Calculated properties

Zn₄PdCa₂Si₃ [P-4m2, tetragonal], Cd replacing Ca (Cd_{Ca}), substitution level 1/8
functional: r2SCAN+SOC
remark: doubtful: it includes the strain energy of another functional's geometry
substitutional energy: 2.54 eV

Zr₆NO [P-31c, trigonal], P replacing O (P_{O}), substitution level 1/4
functional: SOGGA
remark: doubtful: it includes the strain energy of another functional's geometry
substitutional energy: 3.69 eV

PtY₃Mg₃Si₂ [P31m, trigonal], As replacing Si (As_{Si}), substitution level 1/12
functional: DFT-PBEsol
substitutional energy: -1.16 eV

In3Ga3N4As2 [P3m1], Sn substituting for Ga (site 2 of 3), 1 in 9
functional: DFT-r2SCAN
substitutional energy: 0.83 eV

MoW₂N₃ [P-6m2, hexagonal], S replacing N (S_{N}) (next to 6 W), substitution level 1/12
functional: rVV10
remark: doubtful: it includes the strain energy of another functional's geometry
substitutional energy: 2.19 eV

wurtzite GaP [P6₃mc, hexagonal], Ta replacing Ga (Ta_{Ga}), substitution level 1/18
functional: MACE-MPA-0 (machine-learned potential)
substitutional energy: 1.39 eV

LaPtSn2 [P21/m], Zr substituting for La (15-fold site), 1 in 8
functional: vdW-DF-cx
remark: doubtful: it includes the strain energy of another functional's geometry
substitutional energy: 1.69 eV

Cu₉HfMg₂ [R-3m, rhombohedral], Pt replacing Cu (Pt_{Cu}) (site 1 of 3), substitution level 1/36
functional: DFT-PBEsol
substitutional energy: -1.00 eV

Hf2ZrSnSe8 [P2/m], S substituting for Se (site 2 of 4), 1 in 16
functional: rVV10
substitutional energy: -0.54 eV

Al₃Ni₅ [Cmmm, orthorhombic], Zn replacing Ni (Zn_{Ni}) (next to 4 Al and 8 Ni), substitution level 1/20
functional: DFT-PBEsol
substitutional energy: 0.38 eV

Sn₂Hf₃S₂Se₈ [P-3m1, trigonal], Ga replacing Sn (Ga_{Sn}), substitution level 1/6
functional: r2SCAN+D3(BJ)
substitutional energy: 0.73 eV

IrMo₃ [Pm-3n, cubic], Sn replacing Ir (Sn_{Ir}), substitution level 1/8
functional: DFT-r2SCAN
substitutional energy: 0.74 eV

NbTi₂Si₆ [C222, orthorhombic], Bi replacing Si (Bi_{Si}) (14-fold site), substitution level 1/24
functional: r2SCAN+SOC
remark: doubtful: it includes the strain energy of another functional's geometry
substitutional energy: 2.40 eV

AlGaInAs₃ [C2, monoclinic], Bi replacing As (Bi_{As}) (next to 1 Al, 1 Ga and 2 In), substitution level 1/18
functional: DFT-PBEsol
substitutional energy: 1.14 eV

Nb2WMo4 [R3m], Ta substituting for Nb (site 1 of 2), 1 in 8
functional: DFT-r2SCAN
substitutional energy: -0.13 eV

TaNb5As2P4 [P1], Ti substituting for Ta, 1 in 4
functional: DFT-PBEsol
substitutional energy: -0.23 eV

Bi₃Se₄ [R-3m, rhombohedral], Br replacing Se (Br_{Se}) (6-fold site), substitution level 1/16
functional: rMS-RPBEl
remark: doubtful: it includes the strain energy of another functional's geometry
substitutional energy: 0.63 eV

Ti₅Ge₃ [P6₃/mcm, hexagonal], Ru replacing Ge (Ru_{Ge}), substitution level 1/12
functional: DFT-HSE06
substitutional energy: 1.57 eV

ordered HgSe₀.₂Te₀.₈ [Cm, monoclinic], Cd replacing Hg (Cd_{Hg}) (site 5 of 5), substitution level 1/15
functional: DFT-HSE06
remark: doubtful: it includes the strain energy of another functional's geometry
substitutional energy: -0.59 eV

MgTi3C [Pm-3m], Cu substituting for Mg, 1 in 7
functional: DFT-PBEsol
substitutional energy: -0.11 eV

Ta4ZnGaC2 [P-6m2], Sn substituting for Ga, 1 in 4
functional: DFT (LDA)
remark: doubtful: it includes the strain energy of another functional's geometry
substitutional energy: 0.61 eV

ZnPd₂Pt₅ [Pbam, orthorhombic], Fe replacing Pd (Fe_{Pd}), substitution level 1/8
functional: DFT-PBEsol
substitutional energy: -0.45 eV

Ti₅HfN₆ [P4/mmm, tetragonal], C replacing N (C_{N}) (site 3 of 4), substitution level 1/24
functional: r2SCAN+rVV10
remark: doubtful
substitutional energy: 1.63 eV

Zn₆SeTe₅ [Cm, monoclinic], Au replacing Zn (Au_{Zn}) (site 3 of 6), substitution level 1/18
functional: PBEsol+D3
remark: doubtful: it includes the strain energy of another functional's geometry
substitutional energy: 1.92 eV